Calculated properties

silicon carbide (Pnma, no. 62) / HSE06 hybrid DFT / theoretical least direct gap 3.36 eV [measured: SiC (3C, F-43m): smallest direct gap 6.0 eV (298 K)]
silver aluminum telluride (I-42d, no. 122) / r2SCAN meta-GGA / formation energy -0.44 eV/atom
Na4CuAgSb2 (Pmma, no. 51) / r²SCAN+rVV10 / volume 24.8 Å³/atom
ZnInS2 (P-3m1) / r²SCAN+rVV10 / volume 21.6 Å³/atom